Computed values

Within HISS + transition-state theory with r2SCAN prefactors, H interstitial in amorphous In-Si-O (In:Si = 5:1) (155-atom supercell, sample 3) (remark: a learned potential made the glass; the activation energy is too high, to judge by measurements on In-Ga-Zn oxides) is found to have a log10 D (cm²/s) at 400 °C, EF at the CBM, with trapping in charge state -1 of -12.7.
Within HSE06 + transition-state theory with r2SCAN prefactors, interstitial H in amorphous In-W-Zn oxide (In:W:Zn = 3:1:2) (155-atom sample no. 1) (remark: a learned potential made the glass; the activation energy is too high, to judge by measurements on In-Ga-Zn oxides) is found to have a log10 D (cm²/s) at 100 °C, EF at the CBM, with trapping in charge state -1 of -15.5, a log10 D (cm²/s) at 200 °C, EF at the CBM, with trapping in charge state -1 of -12.6, a log10 D (cm²/s) at 300 °C, EF at the CBM, with trapping in charge state -1 of -10.8 and a log10 D (cm²/s) at 400 °C, EF at the CBM, with trapping in charge state -1 of -9.5.
H interstitial in amorphous Sn-Zn-O (Sn:Zn = 1:2) (154-atom supercell, sample 3) was studied in DD-PBE0 + transition-state theory with r2SCAN prefactors (remark: a learned potential made the glass; the activation energy is too high, to judge by measurements on In-Ga-Zn oxides), where its log10(D [cm²/s]) (q = +1, T = 100 °C) equals -17.6, its log10(D [cm²/s]) (q = +1, T = 200 °C) equals -14.1, its log10(D [cm²/s]) (q = +1, T = 300 °C) equals -11.9 and its log10(D [cm²/s]) (q = +1, T = 400 °C) equals -10.4.
Within r2SCAN + transition-state theory, interstitial H in amorphous In-Ga-Zn-O with an In:Ga:Zn atomic ratio of 2:1:3 (162-atom supercell, sample 7) (remark: a learned potential made the glass; the activation energy is too high, to judge by measurements) is found to have a log10(D [cm²/s]) (q = +1, T = 100 °C) of -17.0, a log10(D [cm²/s]) (q = +1, T = 200 °C) of -13.8 and a log10(D [cm²/s]) (q = +1, T = 300 °C) of -11.7.
Within DD-PBE0 + transition-state theory with r2SCAN prefactors, interstitial H in amorphous In-Ga-Zn-O with an In:Ga:Zn atomic ratio of 2:1:2 (161-atom supercell, sample 2) (remark: a learned potential made the glass; the activation energy is too high, to judge by measurements) is found to have a log10(D [cm²/s]) (q = +1, T = 100 °C) of -20.7, a log10(D [cm²/s]) (q = +1, T = 200 °C) of -16.5, a log10(D [cm²/s]) (q = +1, T = 300 °C) of -13.7 and a log10(D [cm²/s]) (q = +1, T = 400 °C) of -11.7.
Within r2SCAN + transition-state theory, interstitial H in a-InGaZnO4 at a reduced density of 5.24 g/cm³ (mean over samples) (remark: a learned potential made the glass; the activation energy is too high, to judge by measurements) is found to have a log10 D (cm²/s) at 100 °C, EF at the CBM, with trapping in charge state -1 of -17.5, a log10 D (cm²/s) at 200 °C, EF at the CBM, with trapping in charge state -1 of -14.2, a log10 D (cm²/s) at 300 °C, EF at the CBM, with trapping in charge state -1 of -12.1 and a log10 D (cm²/s) at 400 °C, EF at the CBM, with trapping in charge state -1 of -10.7.
interstitial H in non-crystalline SnO2 (mean over samples) was studied in HSE06 + transition-state theory with r2SCAN prefactors (remark: a learned potential made the glass; the activation energy is too high, to judge by measurements on In-Ga-Zn oxides), where its log10(D [cm²/s]) (q = +1, T = 100 °C) equals -18.6, its log10(D [cm²/s]) (q = +1, T = 200 °C) equals -15.0, its log10(D [cm²/s]) (q = +1, T = 300 °C) equals -12.7 and its log10(D [cm²/s]) (q = +1, T = 400 °C) equals -11.1.
Within HISS + transition-state theory with r2SCAN prefactors, oxygen vacancy (V_O) in amorphous indium gallium zinc oxide with In:Ga:Zn = 3:2:1 (174-atom supercell, sample 8) (remark: a learned potential made the glass; not checked against measurements) is found to have a log10(D [cm²/s]) (q = +2, T = 100 °C) of -23.4, a log10(D [cm²/s]) (q = +2, T = 200 °C) of -18.6 and a log10(D [cm²/s]) (q = +2, T = 300 °C) of -15.6.
interstitial H in amorphous In-Ga-Zn-O with an In:Ga:Zn atomic ratio of 3:1:1 (mean over samples) was studied in HISS + transition-state theory with r2SCAN prefactors (remark: a learned potential made the glass; the activation energy is too high, to judge by measurements), where its log10 D (cm²/s) at 100 °C, EF at the CBM, with trapping in charge state -1 equals -18.8.
Within r2SCAN + transition-state theory, interstitial H in amorphous In-Ga-Zn-O with an In:Ga:Zn atomic ratio of 1:3:2 (168-atom supercell, sample 1) (remark: a learned potential made the glass; the activation energy is too high, to judge by measurements) is found to have a log10 D (cm²/s) at 100 °C, EF at the CBM, with trapping in charge state -1 of -18.7, a log10 D (cm²/s) at 200 °C, EF at the CBM, with trapping in charge state -1 of -15.1 and a log10 D (cm²/s) at 300 °C, EF at the CBM, with trapping in charge state -1 of -12.7.
Within HSE06 (relaxed in HSE06) + transition-state theory with r2SCAN prefactors, H interstitial in amorphous Ga-Zn-O (Ga:Zn = 1:5) (150-atom supercell, sample 2) (remark: a learned potential made the glass; the activation energy is too high, to judge by measurements) is found to have a log10(D [cm²/s]) (q = +1, T = 100 °C) of -22.2, a log10(D [cm²/s]) (q = +1, T = 200 °C) of -17.7, a log10(D [cm²/s]) (q = +1, T = 300 °C) of -14.7 and a log10(D [cm²/s]) (q = +1, T = 400 °C) of -12.6.
interstitial H in amorphous In-Ga-Zn-O with an In:Ga:Zn atomic ratio of 1:1:2 (mean over samples) was studied in HSE06 (relaxed in HSE06) + transition-state theory with r2SCAN prefactors (remark: a learned potential made the glass; the activation energy is too high, to judge by measurements), where its log10(D [cm²/s]) (q = +1, T = 100 °C) equals -17.3 and its log10(D [cm²/s]) (q = +1, T = 200 °C) equals -14.0.
H interstitial in amorphous In-W-O (In:W = 14:1) (156-atom supercell, sample 5) was studied in DD-PBE0 + transition-state theory with r2SCAN prefactors (remark: a learned potential made the glass; the activation energy is too high, to judge by measurements on In-Ga-Zn oxides), where its log10(D [cm²/s]) (q = +1, T = 100 °C) equals -19.8, its log10(D [cm²/s]) (q = +1, T = 200 °C) equals -15.8, its log10(D [cm²/s]) (q = +1, T = 300 °C) equals -13.2 and its log10(D [cm²/s]) (q = +1, T = 400 °C) equals -11.3.
Within HSE06 + transition-state theory with r2SCAN prefactors, interstitial H in amorphous In-Ga-Zn oxide (In:Ga:Zn = 1:3:6) (154-atom sample no. 7) (remark: a learned potential made the glass; the activation energy is too high, to judge by measurements) is found to have a log10(D [cm²/s]) (q = +1, T = 100 °C) of -15.7, a log10(D [cm²/s]) (q = +1, T = 200 °C) of -12.6, a log10(D [cm²/s]) (q = +1, T = 300 °C) of -10.6 and a log10(D [cm²/s]) (q = +1, T = 400 °C) of -9.3.
O vacancy in amorphous Ga–Zn–O with a cation ratio Ga:Zn of 5:1 (174-atom supercell, sample 7) was studied in HISS + transition-state theory with r2SCAN prefactors (remark: a learned potential made the glass; not checked against measurements), where its log10 D (cm²/s) at 100 °C, EF at the CBM, with trapping in charge state 0 equals -40.0, its log10 D (cm²/s) at 200 °C, EF at the CBM, with trapping in charge state 0 equals -31.7 and its log10 D (cm²/s) at 300 °C, EF at the CBM, with trapping in charge state 0 equals -26.3.
interstitial H in amorphous In-Sn-Zn oxide (In:Sn:Zn = 4:1:1) (mean over samples) was studied in HSE06 + transition-state theory with r2SCAN prefactors (remark: a learned potential made the glass; the activation energy is too high, to judge by measurements on In-Ga-Zn oxides), where its log10 D (cm²/s) at 100 °C, EF at the CBM, with trapping in charge state -1 equals -17.6, its log10 D (cm²/s) at 200 °C, EF at the CBM, with trapping in charge state -1 equals -14.1, its log10 D (cm²/s) at 300 °C, EF at the CBM, with trapping in charge state -1 equals -11.8 and its log10 D (cm²/s) at 400 °C, EF at the CBM, with trapping in charge state -1 equals -10.3.